Simulation summary

r2SCAN ΔSCF on r2SCAN+rVV10 geometries gives a surface Al atom (bonded to 3 O, and to Cl of the adsorbate; 0.3 Å above the adsorbate-free surface's top heavy atom) beside intact adsorbed SiHCl3 on bare α-Al2O3(0001) (coverage 0.73 per nm²) (remark: its lab check passed, but had no case like this; at best metastable, as a reacted form is lower; a bond of the surface opens) an Al 2p3/2 BE shift from the substrate signal of -0.16 eV, an initial-state contribution to the Al 2p3/2 core-level shift relative to the substrate peak of -0.44 eV and an Al 2p3/2 core-level shift from the substrate line (final-state part only) of 0.28 eV.